First-principles data

ZnAlAsSe (space group Pmn21); HSE06; computed least direct gap: 2.55 eV; computed band gap with spin-orbit coupling: 2.47 eV
ordered Hf0.75Zr0.25O2 (space group #1); HSE06; computed least direct gap: 6.05 eV
Tl2SiSe3 (space group #2); HSE06; computed least direct gap: 2.20 eV; computed band gap with spin-orbit coupling: 1.96 eV; vs experiment: Tl2SiSe3 (phase not stated): band gap = 2.1 eV
LaErO3 (space group #62); HSE06 (remark: 4f levels left out); computed least direct gap: 6.40 eV